First-principles data

With r2SCAN shifted to the HSE06 gap, we obtain for beta-copper(II) pyrophosphate in C2/m a static index of refraction (electronic only) of 1.75, a high-frequency relative permittivity of 3.08, an index of refraction at 589 nm of 1.79, an optical anisotropy Δn in the long-wavelength limit of 0.193, an optical anisotropy Δn (589 nm) of 0.222 and an Abbe's number of 31.

With HSE06, we obtain for MgTa2Co3Sb3 in Cc a theoretical smallest direct gap of 1.54 eV, a theoretical band-gap energy (incl. SOC) of 1.46 eV and a theoretical smallest same-k valence-to-conduction gap with SOC of 1.53 eV.

With r²SCAN, we obtain for the Zr-Co-Sn compound ZrCo4Sn in F-43m a DOS(EF) of 1.08 per eV per atom.

Calculations on Mn2Fe5Si8O24 in Pnnm with r2SCAN+U yield a minimum Si–O interatomic distance of 1.61 Å, a minimum Fe–O interatomic distance of 1.94 Å and a minimum Mn–O interatomic distance of 2.07 Å.